First-principles data

rev-vdW-DF2 run on amorphous SiO2 with 4.1 OH per nm², band of the bend of OH bonded to Si (mixed with the Si-O stretch of OH bonded to Si; motion of the slab's own bonds; the higher in wavenumber of 2 such; one mode per cell) at the reacting site before the step O-H* + SiCl4 → O-SiCl3* + HCl, 1.5 nm² cell (remark: not checked against measurements; one small patch, and a learned potential made the glass; less sure, as it couples to atoms that were held) finished: IR band intensity per simulation cell (electric field along the surface normal) = 87 km/mol
rev-vdW-DF2 run on bare silicon (001) surface with a 2×1 reconstruction, band of the Si-C stretch of CH3 bonded to Si (mixed with the wag of SiH2 bonded to C and Si; one mode per cell) at the reacting site after the step SiH3CH3(g) → SiH2CH3* + H* (at the two atoms of one dimer (bare Si and bare Si)), 2.4 nm² cell (remark: not checked against measurements; the product may have lower forms) finished: IR band intensity per simulation cell (electric field along the surface normal) = 16 km/mol